crystal	space group	method	result
rhombohedral BaCa2Ga2Mg2	R-3m	DFT-r2SCAN	interband ε2 (0.5 eV) 20; interband ε2 (0.75 eV) 21; interband ε2 (1 eV) 24; interband ε2 (1.25 eV) 19; interband ε2 (1.5 eV) 18; interband ε2 (2 eV) 20
tetragonal Gd2O7W2	I41/a	r²SCAN+U	magnetisation 1.49 T